Calculated properties

* Ti$_{2}$VB$_{6}$ in P6/mmm, no. 191: r²SCAN formation energy -1.0 eV/atom
* Mg$_{5}$Ni$_{2}$O$_{8}$ in Immm, no. 71: r²SCAN formation energy -2.4 eV/atom
* SrFeO4 in I41/a: r²SCAN formation energy -1.8 eV/atom
* Lu$_{5}$YCr$_{2}$O$_{12}$ in P1, no. 1: GGA-PBEsol formation energy -3.2 eV/atom
* Na$_{2}$MgRhH$_{6}$ in Fm$\bar{3}$m, no. 225: r²SCAN formation energy -0.3 eV/atom
* Tl2RaF4 in I4/mmm: GGA-PBE formation energy -2.6 eV/atom
* Li$_{2}$FeScO$_{4}$ in Imma, no. 74: r2SCAN+U formation energy -2.6 eV/atom
* CsCdAuS$_{2}$ in Cccm, no. 66: r2SCAN+rVV10 formation energy -0.9 eV/atom
* CaSi$_{2}$CN$_{2}$ in Cc, no. 9: r²SCAN formation energy -1.0 eV/atom
* Np$_{2}$Pt$_{3}$Si$_{4}$ in Cmcm, no. 63: r²SCAN formation energy -1.0 eV/atom
* KBiIn$_{2}$O$_{6}$ in C2/m, no. 12: r²SCAN formation energy -1.5 eV/atom
* Li$_{6}$Ni$_{5}$O$_{5}$F$_{6}$ in I4/mmm, no. 139: r2SCAN+U formation energy -2.3 eV/atom
* trigonal CsZn2(BO3)F2 (cesium zinc borate fluoride) in P321: r2SCAN+rVV10 formation energy -2.4 eV/atom
* ScOs$_{2}$B$_{2}$ in Fddd, no. 70, nonmagnetic calculation: r²SCAN formation energy -0.5 eV/atom
* Ta$_{3}$W$_{2}$Al$_{3}$B in P6$_{3}$/mcm, no. 193: GGA-PBE formation energy -0.3 eV/atom
* GeNBr in Pca2$_{1}$, no. 29: r2SCAN+D4 formation energy -0.4 eV/atom